{"compound": "Si diffusion along the coincidence interface of Rh(111) with β-Si3N4(0001)", "system": "periodic interface cell with 25:3 surface cells, 30° between the lattices, Si3N4 strain 2% × 2%", "method": "RPBE", "remark": "the same calculation in r2SCAN missed its lab check; an idealized interface", "vacancy-mediated migration barrier of substitutional Si on Rh sites along [-101], as an Si–vacancy pair [eV]": 1.80, "vacancy-mediated migration barrier of substitutional Si on Rh sites along [1-21], as an Si–vacancy pair [eV]": 1.80, "migration energy of the Si interstitial or interstitialcy along [-101] [eV]": 1.48, "migration energy of the Si interstitial or interstitialcy along [1-21] [eV]": 1.48}